r2SCAN+rVV10 run on hydroxylated α-cristobalite SiO2(101) with 4.9 single silanols per nm², reaction O-Sn(NMe2)3* + O3 → O-Sn(NMe2)2(NMeCH2-OOOH)* (oxidant's insertion; following O-H* + Sn(NMe2)4 → O-Sn(NMe2)3* + HNMe2; the grafted Sn is bonded to one O of the surface), 1.63 nm² cell finished: C-O bond length of the newly formed bond in the product = 1.49 angstrom, H-O bond length of the newly formed bond in the product = 0.98 angstrom